PdNiGe2 in P21/m, no. 11, substitutional Ga impurity at the Ge site (Ga_Ge) (8-fold site), 25% Ga doping
functional: r²SCAN+rVV10
density of states N(E) averaged over approximately E_F ± 0.4 eV: 0.276 states/eV per atom

CaMg2Au2 in P4/mmm, no. 123, neutral Mg antisite on the Au site (Mg_Au), 30-site supercell
functional: GGA-PBEsol
density of states N(E) averaged over approximately E_F ± 0.4 eV: 0.469 states/eV per atom

LaCoNi in P-6m2, no. 187
functional: AM05
density of states N(E) averaged over approximately E_F ± 0.4 eV: 1.331 states/eV per atom

V2NbMoTe8 in Pmm2, no. 25, neutral vanadium self-interstitial, 24-site supercell
functional: rVV10
remark: doubtful
density of states N(E) averaged over approximately E_F ± 0.4 eV: 0.631 states/eV per atom
electron spin polarization in an energy window around E_F: -21.97 %
total magnetic moment per cell: 2.727 μ_B
largest on-site spin moment: 1.137 μ_B

UNi3Pt2 in Imm2
functional: HSE
density of states N(E) averaged over approximately E_F ± 0.4 eV: 0.669 states/eV per atom

Mg6Ag2Ga in P-3m1, no. 164, neutral Ag antisite on the Mg site (Ag_Mg) (next to 4 Ag, 3 Ga and 7 Mg), 36-site supercell
functional: N12-SX
density of states N(E) averaged over approximately E_F ± 0.4 eV: 0.235 states/eV per atom

Hf6RuGa2 in P-62m, no. 189, substitutional Ge impurity at the Ga site (Ge_Ga), 1-in-6 replacement
functional: r²SCAN
density of states N(E) averaged over approximately E_F ± 0.4 eV: 0.857 states/eV per atom

Ga5N4As in R3m, no. 160, neutral vacancy on the N sublattice (V_N) (site 4 of 4), 30-site supercell
functional: DFT-LDA
density of states N(E) averaged over approximately E_F ± 0.4 eV: 0.192 states/eV per atom

Fe5Co3B4 in Cm, no. 8, substitutional Ni impurity at the Fe site (Ni_Fe) (site 4 of 5), 1-in-15 replacement
functional: HSE
density of states N(E) averaged over approximately E_F ± 0.4 eV: 0.276 states/eV per atom
electron spin polarization in an energy window around E_F: -13.93 %
total magnetic moment per cell: 51.16 μ_B
largest on-site spin moment: 3.060 μ_B

Pd8AgZn2 in C2/m, no. 12
functional: HSE
density of states N(E) averaged over approximately E_F ± 0.4 eV: 0.445 states/eV per atom

FeNi7 in P4/mmm, no. 123, neutral Ni antisite on the Fe site (Ni_Fe), 32-site supercell
functional: GGA-PBEsol
density of states N(E) averaged over approximately E_F ± 0.4 eV: 1.301 states/eV per atom
electron spin polarization in an energy window around E_F: -59.14 %
total magnetic moment per cell: 26.07 μ_B
largest on-site spin moment: 2.791 μ_B

Cs2TcFCl5 in I4mm, no. 107
functional: optB88-vdW
remark: doubtful: the average over energy may be far from the value at the Fermi level itself, and can even change the other way
density of states N(E) averaged over approximately E_F ± 0.4 eV: 0.906 states/eV per atom